Computed values

Crystal & Space group & Case & Theory & Work function [eV] \\
\hline
Nb$_3$SiN(110) surface & Cmcm & 12.5 Å film & PBEsol & 3.8 \\
Ti3MoN2 & C2/m & (110) surface, 11.3 Å film & r2SCAN+SOC & 3.3 \\